hexagonal TiNbB4 (P6/mmm)
functional: DFT-r2SCAN
density: 5.75 g/cm³
energy above competing phases: -4 meV/atom
cohesive energy: 6.93 eV/atom
states at Fermi level: 0.23 per eV per atom

IrGe2 (Fm-3m)
functional: DFT-r2SCAN
density: 10.82 g/cm³
energy above competing phases: 52 meV/atom
cohesive energy: 5.18 eV/atom
states at Fermi level: 0.38 per eV per atom

orthorhombic Cu2ZnSnTe2Se2 (Fmm2)
functional: r2SCAN+rVV10
density: 5.91 g/cm³
energy above competing phases: 46 meV/atom
cohesive energy: 3.31 eV/atom

Ba2Mg6Si3 (P-62m)
functional: DFT-r2SCAN
density: 2.93 g/cm³
energy above competing phases: 49 meV/atom
cohesive energy: 2.85 eV/atom
states at Fermi level: 0.39 per eV per atom

Ni (Fm-3m)
functional: DFT-PBEsol
density: 9.39 g/cm³
energy above competing phases: 0 meV/atom
states at Fermi level: 1.67 per eV per atom
experiment: density 8.9 g/cm³ (fcc, 298 K)

monoclinic AgMg2InS4 (Cm)
functional: r2SCAN+rVV10
density: 3.57 g/cm³
energy above competing phases: 50 meV/atom
cohesive energy: 3.79 eV/atom

HoMnO3 (Pnma)
functional: r2SCAN+U
density: 7.93 g/cm³
energy above competing phases: 13 meV/atom

orthorhombic La3Ru8B6 (Fmmm)
functional: DFT-PBEsol
density: 9.19 g/cm³
energy above competing phases: 4 meV/atom
states at Fermi level: 0.75 per eV per atom

rhombohedral Cd2In2S5 (R3m)
functional: r2SCAN+rVV10
density: 4.68 g/cm³
energy above competing phases: 106 meV/atom
cohesive energy: 3.30 eV/atom

SrAgTeF (P4/nmm)
functional: r2SCAN+rVV10
density: 6.36 g/cm³
energy above competing phases: -24 meV/atom
cohesive energy: 4.28 eV/atom

orthorhombic CaNbB4 (Pbam)
functional: DFT-r2SCAN
density: 4.40 g/cm³
energy above competing phases: 185 meV/atom
cohesive energy: 5.94 eV/atom
states at Fermi level: 0.36 per eV per atom

As2Te2Se (R-3m)
functional: rev-vdW-DF2
density: 6.03 g/cm³
energy above competing phases: -15 meV/atom